First-principles data

## CaF2(111) grown on TiS3(10-1)
r2SCAN+rVV10 results
work of separation (WoS): 0.338 J m⁻²
shortest interfacial contact distance: 2.14 Å
interfacial dipole energy: -0.531 eV